Relaxed structures from a DFT study of these cases:
- a Si dangling bond (backed by two Si and one Ge, a model of the Pb1 centre) with added O near the interface of SiO2 on Si0.75Ge0.25(001) strained to Si
- a Si dangling bond (backed by two Si and one Ge, a model of the Pb1 centre) near the interface of SiO2 on Si0.75Ge0.25(001) strained to Si

They can include metastable forms and reference structures, such as a clean host or a free molecule. Learned potentials proposed many of the starting structures, and made any amorphous part.

A periodic cell (Ge20H5O70Si113, charge -1), relaxed in r2SCAN:
208
Lattice="10.8886 0 0 0 10.8886 0 0.5327 0.1803 30.2467" pbc="T T T"
O 2.826 8.197 0.141
O 8.327 2.702 0.235
Si 4.434 4.074 0.617
Si 1.676 7.092 0.581
Si 3.959 9.312 0.608
Si 1.295 1.28 0.7
Si 7.268 1.537 0.744
Si 9.436 3.775 0.834
Si 7.457 7.376 0.758
Si 9.162 9.087 0.751
Si 2.833 5.401 1.818
Si 2.846 0.046 1.95
Si 5.586 8.206 1.941
Si 5.698 2.744 2.047
Si 8.318 5.523 1.966
Si 0.112 8.191 1.963
Si 8.308 10.844 2.092
Si 0.047 2.606 2.167
Si 4.199 6.78 3.248
Si 4.212 1.41 3.323
Si 1.497 4.084 3.3
Si 1.474 9.569 3.327
Si 6.99 4.155 3.391
Si 9.695 6.814 3.372
Si 6.849 9.565 3.403
Si 9.608 1.292 3.518
Si 2.865 8.188 4.643
Si 2.866 2.779 4.699
Ge 5.524 5.459 4.738
Si 8.292 8.205 4.705
Ge 5.504 0.037 4.787
Si 8.303 2.775 4.779
Ge 0.136 5.425 4.754
Ge 0.124 10.838 4.832
Ge 1.5 1.431 6.146
Ge 1.516 6.867 6.123
Ge 6.926 6.869 6.137
Si 4.137 9.526 6.136
Ge 6.909 1.442 6.175
Si 4.165 4.107 6.152
Si 9.643 4.093 6.179
Si 9.594 9.51 6.184
Si 5.519 2.792 7.548
Si 2.846 5.485 7.537
Si 8.281 5.471 7.523
Si 5.527 8.227 7.525
Si 10.983 8.191 7.529
Si 2.823 10.91 7.524
Si 8.273 10.924 7.542
Si 10.994 2.767 7.558
Si 4.147 1.424 8.873
Si 9.604 1.422 8.915
Si 1.478 4.127 8.898
Si 6.907 4.134 8.896
Si 9.62 6.847 8.885
Si 4.177 6.875 8.907
Si 1.449 9.564 8.885
Si 6.889 9.582 8.894
Si 8.268 8.225 10.232
Ge 5.488 0.066 10.27
Si 2.843 2.796 10.271
Si 8.254 2.803 10.287
Ge 5.533 5.49 10.301
Ge 10.967 5.47 10.282
Si 2.825 8.253 10.271
Ge 10.962 10.917 10.291
Ge 1.477 1.446 11.681
Ge 6.831 1.486 11.696
Si 4.159 4.132 11.707
Si 9.589 4.142 11.7
Ge 1.475 6.876 11.68
Ge 6.937 6.895 11.699
Si 4.128 9.617 11.694
Si 9.557 9.56 11.661
Si 10.957 2.795 13.037
Si 10.915 8.207 13.021
Si 5.52 8.285 13.018
Si 8.164 10.916 12.993
Si 2.815 0.094 13.122
Si 2.843 5.501 13.085
Si 8.282 5.51 13.119
Si 5.485 2.852 13.168
Si 9.508 1.417 14.272
Si 1.379 9.56 14.346
Si 1.432 4.142 14.407
Si 4.233 6.922 14.391
Si 6.851 9.598 14.433
Si 6.902 4.214 14.524
Si 9.61 6.91 14.491
Si 4.112 1.497 14.56
Si 10.815 10.901 15.582
Si 2.791 8.253 15.673
Si 8.315 2.802 15.783
Si 8.251 8.303 15.818
Ge 5.532 0.107 15.877
Si 2.896 3.058 15.904
Ge 10.99 5.506 15.853
Ge 5.724 5.791 15.907
O 0.87 1.151 16.29
Si 4.079 4.647 17.074
Si 1.759 6.704 17.08
Si 4.038 9.592 17.098
Si 9.376 9.893 17.1
Si 7.2 1.264 17.157
Si 9.91 3.858 17.207
O 2.198 2.782 17.424
Si 0.682 2.195 17.521
Ge 7.146 7.035 17.506
O 8.299 0.138 17.633
O 2.938 5.704 17.616
H 3.129 10.47 17.895
O 4.657 3.823 18.345
O 1.1 7.429 18.367
O 10.072 9.26 18.436
O 6.615 2.032 18.466
Si 5.51 8.491 18.531
O 9.395 4.412 18.652
O 11.219 1.302 18.824
Si 6.002 3.392 19.129
O 7 4.618 19.149
Si 10.671 7.927 19.165
Si 8.383 5.59 19.298
O 9.56 6.809 19.254
O 6.009 9.809 19.424
O 4.828 7.481 19.639
Si 10.888 1.353 20.399
O 5.56 3.012 20.627
O 11.234 8.367 20.625
O 9.296 1.217 20.704
O 0.535 2.764 20.939
Si 5.714 10.3 20.944
O 8.218 5.739 20.98
O 4.613 0.588 21.106
O 0.727 10.979 21.123
Si 4.804 7.505 21.255
O 3.091 2.67 21.522
Si 4.604 2.146 21.575
O 1.746 4.981 21.576
O 7.067 10.903 21.563
O 3.284 7.194 21.706
Si 11.013 9.571 21.661
Si 8.611 0.277 21.836
O 5.213 8.994 21.769
Si 1.682 3.376 21.879
O 5.812 6.415 21.876
O 9.412 9.759 21.884
Si 7.26 5.792 22.267
Si 2.484 6.064 22.515
O 7.051 4.304 22.898
O 5.219 2.338 23.071
O 0.823 9.223 23.073
O 8.756 0.998 23.272
O 3.572 5.199 23.35
O 1.215 3.064 23.396
O 7.821 6.738 23.49
O 1.482 6.733 23.586
Si 6.213 3.336 23.877
H 1.761 3.37 24.126
Si 0.718 8.033 24.156
O 10.082 7.632 24.425
Si 8.142 1.136 24.747
O 7.184 2.432 24.804
Si 8.639 7.079 24.837
O 5.36 4.24 24.921
Si 3.978 5.054 24.89
O 7.299 10.68 25.126
O 1.357 8.531 25.545
O 2.759 4.205 25.559
O 4.126 6.508 25.567
O 8.787 5.703 25.704
O 9.389 1.369 25.755
O 7.969 8.218 25.807
O 5.477 8.781 25.959
Si 6.955 9.448 26.122
H 2.843 10.521 26.063
O 0.809 2.656 26.416
Si 4.589 7.609 26.656
Si 2.167 9.366 26.663
Si 10.204 2.187 26.875
Si 2.088 3.532 26.864
O 9.391 3.549 27.232
Si 9.024 5.134 27.194
O 3.283 8.338 27.282
O 3.195 2.575 27.544
O 6.999 10.103 27.626
O 5.371 4.11 27.652
O 5.448 6.798 27.779
O 1.139 9.91 27.797
O 5.445 1.399 27.944
O 1.7 4.719 27.882
O 10.252 5.984 27.862
O 10.397 1.151 28.113
O 7.67 5.35 28.05
Si 4.642 2.774 28.23
Si 6.087 5.411 28.329
Si 6.222 0.173 28.684
Si 0.617 5.513 28.779
Si 11.066 10.73 28.806
O 9.946 9.722 29.416
O 1.396 6.74 29.491
O 5.151 10.158 29.505
H 7.704 7.333 29.568
O 7.274 0.887 29.681
O 4.465 3.074 29.818
O 10.909 4.479 29.858
O 5.822 5.321 29.934
H 2.333 2.415 29.953
O 1.001 0.315 30.11

A periodic cell (Ge20H5O70Si113, charge +1), relaxed in r2SCAN:
208
Lattice="10.8886 0 0 0 10.8886 0 0.5327 0.1803 30.2467" pbc="T T T"
O 8.312 2.721 0.238
O 2.817 8.214 0.151
Si 4.413 4.08 0.623
Si 1.67 7.108 0.587
Si 3.954 9.325 0.611
Si 1.286 1.275 0.686
Si 7.26 1.55 0.743
Si 9.15 9.091 0.749
Si 9.422 3.788 0.84
Si 7.44 7.388 0.76
Si 2.817 5.414 1.823
Si 2.84 0.061 1.948
Si 5.572 8.217 1.946
Si 5.679 2.749 2.046
Si 8.298 5.535 1.966
Si 0.097 8.202 1.965
Si 8.298 10.854 2.088
Si 10.925 2.608 2.156
Si 4.178 6.795 3.248
Si 4.195 1.424 3.324
Si 1.475 4.094 3.293
Si 1.456 9.587 3.319
Si 6.966 4.169 3.384
Si 9.674 6.827 3.369
Si 6.832 9.582 3.398
Si 9.592 1.306 3.513
Si 2.84 8.205 4.638
Si 2.846 2.795 4.693
Ge 0.11 5.434 4.746
Ge 5.501 5.473 4.731
Si 8.271 8.221 4.697
Ge 5.482 0.05 4.784
Si 8.282 2.791 4.77
Ge 0.104 10.85 4.826
Ge 1.474 1.447 6.134
Si 4.14 4.127 6.144
Ge 1.485 6.883 6.111
Ge 6.9 6.887 6.123
Si 4.109 9.544 6.128
Ge 6.884 1.462 6.164
Si 9.615 4.11 6.173
Si 9.567 9.528 6.174
Si 8.244 0.054 7.529
Si 5.493 2.811 7.538
Si 10.967 2.78 7.545
Si 2.814 5.504 7.524
Si 8.248 5.491 7.512
Si 5.499 8.244 7.51
Si 10.95 8.206 7.518
Si 2.793 10.928 7.517
Si 9.573 1.44 8.899
Si 4.112 1.451 8.86
Si 1.447 4.143 8.882
Si 6.873 4.158 8.887
Si 4.142 6.899 8.887
Si 9.578 6.872 8.875
Si 1.41 9.583 8.871
Si 6.853 9.604 8.876
Si 8.223 8.254 10.223
Ge 5.451 0.087 10.25
Si 2.807 2.815 10.264
Si 8.23 2.826 10.267
Ge 5.485 5.512 10.284
Ge 10.926 5.481 10.254
Si 2.791 8.276 10.25
Ge 10.923 10.935 10.281
Ge 1.434 6.893 11.638
Ge 1.437 1.462 11.666
Ge 6.791 1.512 11.664
Si 4.117 4.16 11.7
Si 9.564 4.156 11.683
Ge 6.876 6.926 11.675
Si 9.514 9.583 11.655
Si 4.072 9.659 11.673
Si 8.134 0.081 12.981
Si 10.929 2.81 13.031
Si 10.893 8.222 12.985
Si 5.45 8.316 12.998
Si 2.766 0.125 13.126
Si 5.451 2.867 13.142
Si 2.761 5.508 13.069
Si 8.233 5.536 13.064
Si 9.475 1.461 14.282
Si 4.079 7.004 14.346
Si 1.313 9.584 14.334
Si 1.391 4.14 14.43
Si 9.594 6.891 14.419
Si 6.736 9.689 14.388
Si 4.067 1.55 14.549
Si 6.889 4.227 14.469
Si 8.321 8.442 15.636
Si 10.79 10.946 15.585
Si 2.668 8.29 15.732
Si 8.3 2.861 15.794
Ge 5.581 5.76 15.771
Ge 5.463 0.182 15.9
Si 2.888 3.094 15.943
Ge 10.917 5.492 15.852
O 0.909 1.165 16.254
Ge 6.737 7.449 16.969
Si 7.155 1.358 17.144
Si 4 4.731 17.132
Si 1.613 6.707 17.112
Si 3.897 9.709 17.096
Si 9.314 9.984 17.099
Si 9.938 3.818 17.272
Si 0.714 2.16 17.523
O 2.225 2.761 17.474
O 8.22 0.201 17.632
O 2.842 5.77 17.661
H 3.006 10.585 17.914
O 6.644 2.239 18.419
O 4.697 4.054 18.432
O 0.785 7.276 18.393
O 9.859 9.209 18.427
Si 5.375 8.634 18.539
O 11.19 1.23 18.775
O 9.562 4.26 18.843
Si 6.066 3.582 19.131
O 7.092 4.859 19.053
O 9.098 6.794 19.089
Si 10.36 7.844 19.14
O 5.998 9.896 19.378
Si 8.568 5.323 19.59
O 4.936 7.497 19.613
Si 10.968 1.262 20.379
O 10.846 8.191 20.638
O 5.757 3.166 20.65
O 9.39 1.244 20.763
O 0.751 2.627 20.88
Si 5.765 10.369 20.927
O 4.717 0.703 21.037
O 0.723 10.776 20.968
O 8.457 5.432 21.206
Si 4.939 7.511 21.246
O 3.279 2.805 21.453
O 7.132 10.95 21.5
Si 4.768 2.247 21.557
O 1.789 4.964 21.609
Si 10.926 9.464 21.643
O 3.437 7.119 21.684
O 5.264 9.038 21.717
O 6.06 6.475 21.774
Si 8.644 0.354 21.899
Si 1.813 3.343 21.857
O 9.399 9.821 22.035
Si 7.385 5.772 22.407
Si 2.595 6.03 22.525
O 0.859 9.098 22.967
O 5.35 2.333 23.063
O 7.047 4.365 23.108
O 8.697 1.13 23.299
O 1.362 2.933 23.346
O 3.691 5.17 23.35
O 7.963 6.8 23.52
O 1.628 6.721 23.608
Si 6.221 3.318 24.016
H 1.777 3.336 24.117
Si 0.831 8.011 24.163
O 10.225 7.571 24.529
Si 8.149 1.147 24.813
Si 3.963 5.04 24.931
Si 8.746 7.092 24.915
O 7.176 2.425 24.955
O 5.28 4.133 25.038
O 7.338 10.659 25.119
O 2.672 4.263 25.538
O 1.51 8.643 25.466
O 4.158 6.496 25.583
O 8.789 5.69 25.738
O 9.421 1.348 25.785
O 8.072 8.247 25.849
O 5.549 8.736 25.942
Si 7.003 9.441 26.141
H 2.936 10.604 26.182
O 0.811 2.66 26.428
Si 4.634 7.601 26.669
Si 2.243 9.413 26.684
Si 10.22 2.179 26.912
Si 2.081 3.55 26.868
Si 9.039 5.121 27.233
O 9.395 3.535 27.262
O 3.338 8.353 27.286
O 3.229 2.609 27.492
O 7.006 10.117 27.631
O 5.418 4.115 27.686
O 5.484 6.798 27.798
O 1.147 9.885 27.788
O 1.716 4.714 27.918
O 10.277 5.983 27.859
O 5.441 1.405 27.956
O 10.427 1.144 28.143
O 7.702 5.355 28.105
Si 4.652 2.789 28.232
Si 6.116 5.417 28.368
Si 6.221 0.181 28.69
Si 0.629 5.522 28.796
Si 11.084 10.703 28.812
O 9.95 9.706 29.413
O 1.401 6.758 29.495
O 5.153 10.16 29.509
H 7.68 7.356 29.57
O 7.274 0.894 29.686
O 4.432 3.094 29.815
H 2.3 2.4 29.917
O 10.903 4.503 29.877
O 5.824 5.333 29.968
O 1.02 0.27 30.124

A periodic cell (Ge20H5O70Si113, net moment 1 μB), relaxed in r2SCAN:
208
Lattice="10.8886 0 0 0 10.8886 0 0.5327 0.1803 30.2467" pbc="T T T"
O 2.812 8.224 0.147
O 8.305 2.73 0.238
Si 4.407 4.086 0.627
Si 1.665 7.118 0.589
Si 3.948 9.334 0.613
Si 1.278 1.285 0.69
Si 7.254 1.558 0.746
Si 9.412 3.798 0.848
Si 7.434 7.397 0.765
Si 9.145 9.097 0.754
Si 2.811 5.422 1.823
Si 5.566 8.227 1.948
Si 2.833 0.07 1.95
Si 5.673 2.756 2.049
Si 8.29 5.545 1.972
Si 0.093 8.209 1.969
Si 8.292 10.864 2.088
Si 10.917 2.618 2.16
Si 4.171 6.805 3.25
Si 4.188 1.433 3.328
Si 1.468 4.105 3.295
Si 1.45 9.597 3.323
Si 6.958 4.179 3.389
Si 9.668 6.837 3.374
Si 6.826 9.595 3.4
Si 9.585 1.315 3.516
Si 2.834 8.215 4.641
Si 2.838 2.806 4.695
Ge 5.493 5.484 4.735
Si 8.264 8.234 4.698
Ge 5.478 0.061 4.788
Si 8.275 2.801 4.774
Ge 0.105 5.446 4.75
Ge 0.097 10.862 4.829
Ge 1.467 1.46 6.137
Si 4.131 4.138 6.148
Ge 1.479 6.895 6.117
Ge 6.89 6.903 6.124
Si 4.104 9.556 6.132
Ge 6.877 1.474 6.17
Si 9.608 4.122 6.176
Si 9.56 9.54 6.179
Si 2.787 0.053 7.516
Si 8.238 0.067 7.535
Si 5.485 2.824 7.541
Si 10.961 2.793 7.549
Si 2.809 5.516 7.53
Si 8.239 5.508 7.507
Si 10.944 8.219 7.521
Si 5.492 8.257 7.515
Si 4.107 1.462 8.863
Si 9.568 1.454 8.904
Si 1.44 4.156 8.888
Si 6.868 4.178 8.883
Si 4.137 6.911 8.895
Si 9.568 6.883 8.875
Si 1.406 9.597 8.872
Si 6.847 9.617 8.883
Si 8.219 8.265 10.228
Ge 5.444 0.102 10.254
Si 2.803 2.828 10.267
Si 8.222 2.851 10.261
Ge 5.484 5.525 10.29
Ge 10.915 5.496 10.255
Si 2.782 8.29 10.253
Ge 10.921 10.947 10.283
Ge 1.418 6.906 11.638
Ge 1.434 1.476 11.673
Ge 6.788 1.544 11.652
Si 4.111 4.173 11.705
Si 9.555 4.173 11.692
Ge 6.874 6.939 11.688
Si 9.509 9.6 11.656
Si 4.07 9.668 11.675
Si 8.121 0.109 12.958
Si 10.924 2.823 13.037
Si 10.879 8.232 12.994
Si 5.444 8.333 13
Si 2.765 0.133 13.127
Si 5.45 2.884 13.147
Si 2.754 5.532 13.06
Si 8.231 5.548 13.084
Si 9.472 1.461 14.278
Si 4.097 6.99 14.343
Si 1.319 9.583 14.337
Si 1.395 4.155 14.428
Si 9.576 6.922 14.449
Si 6.769 9.701 14.364
Si 6.875 4.244 14.492
Si 4.077 1.548 14.551
Si 10.778 10.931 15.582
Si 2.69 8.29 15.719
Si 8.248 8.438 15.651
Si 8.299 2.862 15.794
Ge 5.591 5.807 15.773
Ge 5.478 0.166 15.888
Si 2.898 3.098 15.937
Ge 10.917 5.503 15.857
O 0.894 1.155 16.252
Si 7.165 1.342 17.142
Si 4.033 4.734 17.108
Si 1.64 6.707 17.101
Ge 6.871 7.305 17.134
Si 3.929 9.688 17.103
Si 9.3 9.949 17.084
Si 9.943 3.816 17.267
Si 0.715 2.158 17.513
O 2.228 2.753 17.461
O 8.241 0.198 17.636
O 2.859 5.756 17.649
H 3.019 10.584 17.878
O 6.653 2.214 18.428
O 4.721 4.049 18.416
O 0.832 7.282 18.395
O 9.867 9.184 18.419
Si 5.419 8.595 18.507
O 11.211 1.239 18.785
O 9.577 4.239 18.848
Si 6.075 3.56 19.131
O 7.116 4.818 19.11
Si 10.408 7.842 19.146
O 9.183 6.764 19.176
O 6.031 9.862 19.377
Si 8.595 5.301 19.614
O 4.897 7.505 19.611
Si 10.961 1.282 20.378
O 5.731 3.14 20.647
O 10.921 8.224 20.634
O 9.379 1.246 20.75
O 0.713 2.656 20.897
Si 5.769 10.349 20.907
O 4.704 0.674 21.022
O 0.729 10.819 21.006
O 8.467 5.404 21.238
Si 4.935 7.512 21.232
Si 4.746 2.216 21.542
O 3.252 2.773 21.455
O 7.119 10.959 21.508
O 1.796 4.968 21.608
Si 10.941 9.486 21.643
O 3.438 7.131 21.705
O 5.279 9.028 21.724
O 6.052 6.464 21.759
Si 8.639 0.346 21.88
Si 1.801 3.348 21.858
O 9.396 9.813 22.003
Si 7.368 5.757 22.401
Si 2.592 6.037 22.525
O 0.843 9.122 22.991
O 5.322 2.307 23.056
O 7.01 4.356 23.109
O 8.712 1.109 23.292
O 1.352 2.954 23.356
O 3.679 5.169 23.358
O 7.928 6.783 23.532
O 1.613 6.726 23.604
Si 6.193 3.294 24.002
H 1.774 3.365 24.119
Si 0.811 8.011 24.16
O 10.202 7.564 24.514
Si 8.15 1.138 24.798
O 7.163 2.406 24.934
Si 3.958 5.032 24.933
Si 8.728 7.082 24.911
O 5.252 4.095 25.041
O 7.346 10.648 25.118
O 2.655 4.28 25.549
O 1.477 8.618 25.484
O 4.177 6.486 25.585
O 8.784 5.683 25.74
O 9.415 1.357 25.779
O 8.062 8.235 25.857
O 5.543 8.742 25.949
Si 7.002 9.439 26.143
H 2.921 10.582 26.162
O 0.805 2.664 26.437
Si 4.634 7.599 26.669
Si 2.229 9.399 26.682
Si 10.212 2.18 26.911
Si 2.074 3.556 26.875
Si 9.037 5.121 27.235
O 9.388 3.534 27.27
O 3.329 8.342 27.281
O 3.229 2.615 27.489
O 7.004 10.122 27.631
O 5.417 4.122 27.688
O 5.484 6.805 27.804
O 1.149 9.886 27.795
O 1.713 4.712 27.935
O 10.277 5.984 27.855
O 5.438 1.412 27.955
O 10.417 1.138 28.137
O 7.702 5.359 28.111
Si 4.651 2.796 28.232
Si 6.115 5.422 28.374
Si 6.218 0.187 28.691
Si 0.624 5.528 28.803
Si 11.08 10.705 28.814
O 9.947 9.707 29.414
O 1.395 6.768 29.494
O 5.148 10.168 29.507
H 7.676 7.367 29.574
O 7.27 0.903 29.684
O 4.428 3.102 29.814
H 2.292 2.408 29.917
O 10.891 4.516 29.884
O 5.821 5.337 29.972
O 1.012 0.282 30.123

A periodic cell (Ge20H5O70Si113, charge -1), relaxed in r2SCAN:
208
Lattice="10.8886 0 0 0 10.8886 0 0.5327 0.1803 30.2467" pbc="T T T"
O 2.814 8.226 0.142
O 8.303 2.73 0.237
Si 4.41 4.079 0.62
Si 1.67 7.117 0.589
Si 3.95 9.336 0.61
Si 1.277 1.287 0.685
Si 7.255 1.555 0.746
Si 7.435 7.398 0.766
Si 9.15 9.094 0.754
Si 9.406 3.799 0.855
Si 2.816 5.42 1.818
Si 2.831 0.07 1.946
Si 5.566 8.23 1.948
Si 5.671 2.751 2.047
Si 8.285 5.545 1.977
Si 0.096 8.206 1.97
Si 8.296 10.863 2.086
Si 10.916 2.617 2.158
Si 4.171 6.806 3.248
Si 4.185 1.432 3.328
Si 1.469 4.106 3.292
Si 1.449 9.597 3.323
Si 6.952 4.178 3.39
Si 9.667 6.837 3.375
Si 6.827 9.598 3.399
Si 9.584 1.315 3.517
Si 2.834 8.216 4.641
Si 2.837 2.808 4.695
Ge 5.491 5.487 4.737
Si 8.264 8.238 4.699
Ge 5.478 0.064 4.788
Si 8.273 2.802 4.774
Ge 0.107 5.447 4.751
Ge 0.097 10.864 4.831
Ge 1.466 1.465 6.138
Si 4.128 4.142 6.149
Ge 1.479 6.899 6.119
Ge 6.889 6.908 6.124
Si 4.103 9.559 6.132
Ge 6.875 1.478 6.173
Si 9.607 4.125 6.175
Si 9.558 9.544 6.181
Si 2.787 0.058 7.516
Si 8.237 0.071 7.539
Si 5.483 2.831 7.543
Si 2.807 5.52 7.534
Si 8.239 5.514 7.506
Si 10.941 8.224 7.524
Si 5.491 8.262 7.518
Si 10.959 2.799 7.551
Si 4.105 1.467 8.864
Si 9.566 1.461 8.908
Si 1.436 4.162 8.892
Si 6.867 4.187 8.882
Si 4.136 6.916 8.898
Si 9.566 6.887 8.877
Si 1.404 9.605 8.871
Si 6.845 9.622 8.887
Si 8.217 8.269 10.233
Ge 5.444 0.113 10.257
Ge 10.921 0.066 10.286
Si 2.8 2.834 10.271
Si 8.22 2.861 10.263
Ge 5.487 5.534 10.296
Ge 10.911 5.503 10.262
Si 2.779 8.298 10.252
Ge 1.414 6.917 11.64
Ge 1.43 1.486 11.682
Ge 6.789 1.558 11.655
Si 4.11 4.179 11.706
Si 9.548 4.181 11.702
Ge 6.875 6.947 11.699
Si 9.508 9.609 11.659
Si 4.067 9.675 11.674
Si 8.116 0.118 12.957
Si 10.916 2.83 13.05
Si 10.872 8.238 12.998
Si 5.439 8.348 12.999
Si 2.763 0.139 13.131
Si 2.76 5.548 13.055
Si 8.231 5.555 13.104
Si 5.452 2.898 13.154
Si 9.461 1.464 14.293
Si 4.109 6.989 14.344
Si 1.314 9.591 14.339
Si 1.394 4.177 14.424
Si 6.778 9.707 14.362
Si 6.848 4.272 14.514
Si 9.553 6.962 14.466
Si 4.078 1.555 14.555
Si 10.76 10.917 15.595
Si 2.704 8.301 15.704
Si 8.163 8.408 15.69
Si 8.278 2.874 15.802
Ge 5.639 5.9 15.798
Ge 5.478 0.16 15.885
Si 2.906 3.123 15.928
Ge 10.911 5.528 15.852
O 0.877 1.143 16.265
Si 4.075 4.761 17.071
Si 1.662 6.715 17.088
Si 3.989 9.63 17.111
Si 9.275 9.908 17.079
Si 7.164 1.329 17.152
Si 9.933 3.836 17.25
Ge 7.143 7.058 17.317
O 2.222 2.768 17.439
Si 0.709 2.173 17.503
O 8.258 0.198 17.638
O 2.874 5.752 17.627
H 3.086 10.513 17.914
O 4.756 4.05 18.373
O 0.88 7.299 18.392
Si 5.553 8.498 18.422
O 9.864 9.152 18.418
O 6.642 2.168 18.459
O 0.35 1.273 18.804
O 9.578 4.256 18.83
Si 6.058 3.519 19.152
Si 10.477 7.857 19.179
O 7.13 4.726 19.254
O 6.071 9.811 19.334
O 9.318 6.749 19.382
Si 8.613 5.297 19.649
O 4.93 7.469 19.565
Si 10.941 1.333 20.382
O 5.612 3.094 20.641
O 11.063 8.316 20.623
O 9.352 1.256 20.721
Si 5.776 10.305 20.846
O 0.637 2.726 20.917
O 4.676 0.605 20.992
O 0.738 10.916 21.076
Si 4.962 7.484 21.174
O 8.488 5.351 21.293
Si 4.681 2.135 21.541
O 3.169 2.66 21.534
O 7.102 10.953 21.478
O 1.836 4.966 21.576
O 6.054 6.426 21.741
O 3.462 7.125 21.67
O 5.314 8.99 21.688
Si 10.973 9.547 21.654
Si 8.622 0.337 21.839
Si 1.757 3.358 21.876
O 9.402 9.813 21.955
Si 7.352 5.713 22.401
Si 2.61 6.048 22.491
O 5.295 2.231 23.047
O 0.823 9.18 23.037
O 6.952 4.321 23.116
O 8.701 1.085 23.265
O 1.26 3.046 23.38
O 3.674 5.18 23.356
O 1.614 6.751 23.549
O 7.881 6.741 23.556
Si 6.149 3.236 23.986
H 1.711 3.441 24.133
Si 0.795 8.007 24.142
O 10.186 7.535 24.471
Si 8.152 1.121 24.772
O 7.14 2.367 24.921
Si 3.949 5.016 24.925
Si 8.719 7.054 24.9
O 5.191 4.011 25.035
O 7.374 10.621 25.117
O 1.444 8.554 25.505
O 2.622 4.319 25.557
O 4.221 6.457 25.588
O 9.421 1.367 25.746
O 8.797 5.661 25.741
O 8.073 8.208 25.867
O 5.556 8.732 25.953
Si 7.02 9.42 26.144
H 2.902 10.535 26.119
O 0.813 2.656 26.447
Si 4.652 7.582 26.667
Si 2.221 9.358 26.67
Si 10.214 2.167 26.895
Si 2.08 3.556 26.877
Si 9.053 5.108 27.235
O 9.393 3.518 27.275
O 3.336 8.316 27.267
O 3.257 2.621 27.455
O 7.016 10.11 27.631
O 5.456 4.117 27.68
O 10.302 5.969 27.841
O 5.503 6.801 27.813
O 1.163 9.868 27.796
O 5.452 1.405 27.945
O 1.729 4.684 27.97
O 10.41 1.108 28.108
O 7.728 5.362 28.121
Si 4.672 2.796 28.213
Si 6.139 5.419 28.377
Si 6.228 0.18 28.685
Si 0.634 5.521 28.81
Si 11.085 10.691 28.803
O 9.956 9.695 29.412
O 1.401 6.768 29.49
O 5.152 10.166 29.501
H 7.679 7.371 29.574
O 7.276 0.898 29.68
O 4.433 3.104 29.793
H 2.298 2.411 29.916
O 10.882 4.527 29.894
O 5.836 5.328 29.972
O 1.013 0.29 30.106
